Calculated properties

1. TiCl$_{2}$(OH)⁺ → OH⁺ + TiCl$_{2}$ (gas phase): ωB97M-V//ωB97X-D3(BJ) (remark: not checked against measurements) dissociation energy at 0 K 9.16 eV
2. FeF$_{3}$⁺ → F⁺ + FeF$_{2}$ in the gas phase: ωB97M-V//ωB97X-D3(BJ) (remark: not checked against measurements) dissociation energy at 0 K 8.03 eV
3. the gas-phase dissociation SeBr3⁺ → SeBr2 + Br⁺: ωB97M-V//ωB97X-D3(BJ) (remark: not checked against measurements) dissociation energy at 0 K 4.41 eV
4. the gas-phase dissociation c-C5H10⁺ → C5H9⁺ (SMILES [CH]1CCCC1) + H, parent molecule: cyclopentane: ωB97M-V//ωB97X-D3(BJ) (remark: not checked against measurements) dissociation energy at 0 K 0.95 eV
5. SO$_{2}$(OH)⁺ → O⁺ + SO(OH) in the gas phase: ωB97M-V//ωB97X-D3(BJ) (remark: not checked against measurements) dissociation energy at 0 K 7.96 eV
6. dissociation of InCl$_{2}$(AsH$_{3}$)⁺ into InCl$_{2}$⁺ and AsH$_{3}$ in the gas phase: ωB97M-V//ωB97X-D3(BJ) (remark: not checked against measurements) dissociation energy at 0 K 1.42 eV
7. gas-phase dissociation Zr(SiMe3)Cl3⁻ → ZrCl3 + SiMe3⁻: ωB97M-V//ωB97X-D3(BJ) (remark: not checked against measurements) dissociation energy at 0 K 3.12 eV
8. gas-phase dissociation Si(SiMe3)Cl3⁺ → SiCl3 + SiMe3⁺: ωB97M-V//ωB97X-D3(BJ) (remark: not checked against measurements) dissociation energy at 0 K 0.83 eV
9. gas-phase reaction Hf(SiCl$_{3}$)Cl$_{3}$⁻ → Hf(SiCl$_{3}$)Cl$_{2}$⁻ + Cl: ωB97M-V//ωB97X-D3(BJ) (remark: not checked against measurements) dissociation energy at 0 K 5.37 eV
10. gas-phase dissociation AlH2(OtBu)⁻ → AlH2⁻ + OtBu: ωB97M-V//ωB97X-D3(BJ) (remark: not checked against measurements; the ion is at best metastable) dissociation energy at 0 K 3.94 eV
11. the gas-phase dissociation TaF5(PMe3)⁺ (in loosely held pieces) → TaF4(PMe3) + F⁺: ωB97M-V//ωB97X-D3(BJ) (remark: not checked against measurements) dissociation energy at 0 K 14.89 eV
12. gas-phase OH elimination from WO$_{2}$(OH)⁻ yielding WO$_{2}$⁻: ωB97M-V//ωB97X-D3(BJ) (remark: not checked against measurements) dissociation energy at 0 K 5.35 eV
13. the gas-phase dissociation InMe(NH3)⁺ → InMe + NH3⁺: ωB97M-V//ωB97X-D3(BJ) (remark: not checked against measurements) dissociation energy at 0 K 3.85 eV
14. the gas-phase dissociation SiH2(NEt2)⁻ → SiH(NEt2)⁻ + H: ωB97M-V//ωB97X-D3(BJ) (remark: not checked against measurements) dissociation energy at 0 K 3.20 eV
15. the gas-phase dissociation ZrCp(NMe2)2⁻ → Zr(NMe2)2⁻ + Cp: ωB97M-V//ωB97X-D3(BJ) (remark: not checked against measurements; a ground state's spin is unsure; more diffuse functions might bind the anion more; the ion is at best metastable) dissociation energy at 0 K 4.14 eV
16. gas-phase dissociation toluene⁺ → C7H7⁺ (SMILES Cc1[c]cccc1) + H: ωB97M-V//ωB97X-D3(BJ) (remark: not checked against measurements) dissociation energy at 0 K 4.02 eV
17. gas-phase dissociation GaMe(hfac)⁻ → GaMe + hfac⁻, hfac: hexafluoroacetylacetonato: ωB97M-V//ωB97X-D3(BJ) (remark: not checked against measurements; a ground state's spin is unsure) dissociation energy at 0 K 0.84 eV
18. the gas-phase dissociation GeCl2I⁺ → GeClI + Cl⁺: ωB97M-V//ωB97X-D3(BJ) (remark: not checked against measurements) dissociation energy at 0 K 6.90 eV
19. gas-phase dissociation NtBu⁺ (rearranged) → (CH3)2CN⁺ (rearranged) + CH3, parent molecule: tert-butylnitrene: ωB97M-V//ωB97X-D3(BJ) (remark: not checked against measurements) dissociation energy at 0 K 0.96 eV
20. gas-phase dissociation Mo(O)MeCl⁻ → MoOCl + CH3⁻: ωB97M-V//ωB97X-D3(BJ) (remark: not checked against measurements) dissociation energy at 0 K 4.40 eV
21. gas-phase dissociation GaMe2(CH2SiMe3)⁺ → GaMe(CH2SiMe3) + CH3⁺: ωB97M-V//ωB97X-D3(BJ) (remark: not checked against measurements) dissociation energy at 0 K 4.85 eV
22. gas-phase dissociation BCl(NMe2)⁺ → BCl + NMe2⁺: ωB97M-V//ωB97X-D3(BJ) (remark: not checked against measurements; a ground state's spin is unsure; the ion is taken intact, though it has a lower isomer) dissociation energy at 0 K 6.11 eV
23. gas-phase dissociation InMe2(SiCl3)⁺ → InMe2⁺ + SiCl3: ωB97M-V//ωB97X-D3(BJ) (remark: not checked against measurements) dissociation energy at 0 K 0.44 eV
24. the gas-phase dissociation GeH3(NHtBu)⁺ → GeH3⁺ + NHtBu: ωB97M-V//ωB97X-D3(BJ) (remark: not checked against measurements) dissociation energy at 0 K 3.20 eV